Compound & Functional & Remark & Result \\
\hline
Fm-3m TiC(100) on F-43m ZnSe(110) & r²SCAN+rVV10 & - & minimum atom–atom distance between film and substrate 1.98 angstrom; interfacial dipole -0.401 eV \\
rhombohedral RbSmSe$_{2}$ (0001) deposited on orthorhombic BaBr$_{2}$ (001), coincidence cell 2 & r²SCAN+rVV10 & - & ideal work of separation 0.403 J m⁻²; minimum atom–atom distance between film and substrate 3.11 angstrom; interfacial dipole -2.22 eV \\
P42/mnm GeO2(100) on P-1 Mg2V2O7(001) & r²SCAN+rVV10 with HSE06 band edges & - & band offset VBM(GeO$_{2}$) − VBM(Mg$_{2}$V$_{2}$O$_{7}$) 0.0622 eV; band offset CBM(GeO$_{2}$) − CBM(Mg$_{2}$V$_{2}$O$_{7}$) -0.410 eV \\
P63/mmc Pr(0001) on I4/mmm BaO2(001) & r²SCAN+rVV10 with HSE06 band edges & this method failed a lab check: a barrier's change between two metals on one substrate; 4f levels left out & electron injection barrier 0.0679 eV; hole injection barrier 3.79 eV \\
M'-GdTaO$_{4}$ (001)/SiO$_{2}$ (001) [P4$_{3}$2$_{1}$2] heterointerface & r²SCAN+rVV10 with HSE06 band edges & 4f levels left out & band offset VBM(GdTaO$_{4}$) − VBM(SiO$_{2}$) 0.586 eV; band offset CBM(GdTaO$_{4}$) − CBM(SiO$_{2}$) -1.40 eV \\
P-3m1 Ba3MgNb2O9(0001) on P63/mmc WSe2(0001) & r²SCAN+rVV10 with HSE06 band edges & - & band offset VBM(Ba$_{3}$MgNb$_{2}$O$_{9}$) − VBM(WSe$_{2}$) -0.0225 eV; band offset CBM(Ba$_{3}$MgNb$_{2}$O$_{9}$) − CBM(WSe$_{2}$) 2.82 eV \\
ZrSe$_{2}$/Mo$_{0.75}$W$_{0.25}$S$_{2}$ vdW heterojunction & r²SCAN+rVV10 with HSE06 band edges & this method failed a lab check: barrier for holes & band offset VBM(Mo$_{0.75}$W$_{0.25}$S$_{2}$) − VBM(ZrSe$_{2}$) -0.172 eV \\
bcc Cr (110)/hexagonal WSe$_{2}$ (0001) stack & r²SCAN+rVV10 with HSE06 band edges & this method failed a lab check: a barrier's change between two metals on one substrate & electron injection barrier 0.566 eV; hole injection barrier 0.850 eV \\
Pt (111)/Al$_{2}$O$_{3}$ (100) (β-gallia structure) & r²SCAN+rVV10 & - & interfacial distance 2.71 angstrom \\
HfB2 on AlGaAs2(001) & r2SCAN & - & interface energy 1.62 J m⁻² \\
P21/c NdS2(100) on Pm-3m SrTiO3(100) & r²SCAN+rVV10 with HSE06 band edges & 4f levels left out & band offset VBM(NdS$_{2}$) − VBM(SrTiO$_{3}$) 0.819 eV; band offset CBM(NdS$_{2}$) − CBM(SrTiO$_{3}$) -1.50 eV \\
P63/mmc Al5C3N(0001) on P4/nmm ThOTe(001) & r²SCAN+rVV10 & - & ideal work of separation 0.382 J m⁻²; minimum atom–atom distance between film and substrate 3.02 angstrom; interfacial dipole -0.553 eV \\